Computed values

formula	symmetry	system	experiment	functional	remark	result
hexagonal intermetallic Sc2Al	P63/mmc, no. 194	gallium atom occupying an aluminum lattice site (GaAl), 1-in-12 replacement	-	DFT-PBEsol	-	density of electronic states g(E) within roughly 0.4 eV on either side of the Fermi level 1.111 states/eV per atom
monoclinic scandium silver tin sulfide Sc2Ag2SnS6	C2/m, no. 12	neutral sulfur antisite on the silver site (SAg), 33-atom supercell, elemental reference states	-	DFT (r2SCAN)	-	formation energy E_f 1.80 eV
trigonal intermetallic ZrTi3Pd12	P-3m1, no. 164	-	-	hybrid DFT (HSE06)	-	density of electronic states g(E) within roughly 0.4 eV on either side of the Fermi level 0.256 states/eV per atom; enthalpy of mixing ΔH_mix from the P63/mmc end members TiPd3 and ZrPd3 8.199 meV atom⁻¹
cesium gold telluride CsAuTe	-	(001)-oriented film, about 14 Å thick, with rubidium in place of the outermost cesium	-	hybrid DFT (HSE06)	-	IP 4.27 eV
monoclinic CdZn7SeTe7	Pm, no. 6	neutral tellurium vacancy (VTe) (site 1 of 7), 32-atom host supercell	-	RS-DDH	-	theoretical widest band gap in the vicinity of the Fermi level 1.232 eV; theoretical energy gap between occupied and unoccupied states 1.232 eV
Bi2Se2Te	R3m	sheet, 1 layer	-	r2SCAN+D3(BJ)	doubtful	IP 5.63 eV
FePt2Au	P4/mmm	(110) surface, 3.9 Å film	-	DFT (r2SCAN)	-	surface formation energy 1.79 J m⁻²
monoclinic ZnAl4GeN6	Cm, no. 8	neutral zinc antisite on the aluminum site (ZnAl) (site 2 of 2), 36-atom host supercell	-	WC	doubtful: the moment doesn't fit the electron count, so bands are partly filled on this k-mesh	total magnetization of the cell 0.778 μ_B; maximum site-projected spin moment 0.143 μ_B
Hf2Sb	I4/mmm	Bi substituting for Sb, 1 in 16	-	vdW-DF2	-	density of electronic states g(E) within roughly 0.4 eV on either side of the Fermi level 0.720 states/eV per atom
orthorhombic zirconium germanide ZrGe3	Cmcm, no. 63	-	-	PET-OMat-S (machine-learned potential)	-	Hill shear modulus 50.49 GPa; E_VRH 128.5 GPa; Hill-averaged Poisson ratio 0.273; longitudinal wave velocity of the polycrystalline aggregate 4.864 km s⁻¹; transverse elastic wave velocity in the polycrystal 2.718 km s⁻¹; θD from elastic constants 338.9 K
(11-20) hexagonal intermetallic ZrNiCuAl surface	P-6m2, no. 187	6.2 Å thick	-	hybrid DFT (HSE06)	-	theoretical bandgap energy 0.00 eV
(1 0 1) tetragonal intermetallic Y2ScCu3 surface	P4/mmm, no. 123	12.7 Å thick	-	DFT (r2SCAN)	-	WF 3.33 eV
(1 0 0) tetragonal cesium gadolinium telluride CsGdTe4 surface	P4/nbm, no. 125	6.8 Å thick	-	HISS	-	total magnetic moment per atom 1.17 μB per atom
trigonal Ga5Al3N7P	P3m1, no. 156	-	-	hybrid DFT (HSE06)	doubtful: it includes the strain energy of another functional's geometry	heat of formation -0.74 eV/atom
tetragonal lanthanum yttrium gallium nitride La2YGaN	P4/mmm, no. 123	neutral gallium antisite on the lanthanum site (GaLa), 30-atom host supercell	-	DFT (LDA)	-	density of electronic states g(E) within roughly 0.4 eV on either side of the Fermi level 0.604 states/eV per atom
cubic GdCu5	-	-	a = 7.06 Å (AuBe5 type)	DFT-PBEsol	-	cell length a 6.958 Å
monoclinic titanium nickel silicide TiNi3Si8	C2/m, no. 12	antimony atom occupying a silicon lattice site (SbSi) (site 2 of 4), 1-in-24 replacement	-	OFR2	-	density of electronic states g(E) within roughly 0.4 eV on either side of the Fermi level 0.414 states/eV per atom
monoclinic intermetallic Pt10NiPd	Cm, no. 8	-	-	MACE-MPA-0 (machine-learned potential)	-	θD from elastic constants 195.0 K
trigonal barium osmium cobalt oxide BaOsCoO6	P312, no. 149	-	-	DFT (r2SCAN)	-	electron band mass 1.59 m0
orthorhombic Ti5As2S	Pbam, no. 55	-	-	DFT (r2SCAN)	-	density of electronic states g(E) within roughly 0.4 eV on either side of the Fermi level 0.687 states/eV per atom
hexagonal intermetallic ScCu5	P6/mmm, no. 191	-	-	hybrid DFT (HSE06)	-	bulk modulus B 110 GPa
Sc4Ga2O	-	(100) film, about 8 Å thick (on the ordered crystal's own axes), with Lu for the outermost Sc	-	HISS	-	theoretical bandgap energy 0.00 eV
Y5AuSe4	I4/m	-	-	DFT (r2SCAN)	-	cell length a 9.171 Å; lattice parameter c 5.829 Å; mass per unit volume 6.486 g/cm^3; average nearest-neighbour interatomic distance 2.870 Å; shortest nearest-neighbor distance 2.847 Å
(1 1 0) tetragonal intermetallic Hf2MoPd surface	P4/mmm, no. 123	7.0 Å thick	-	HISS	doubtful: it includes the strain energy of another functional's geometry	surface formation energy 2.30 J m⁻²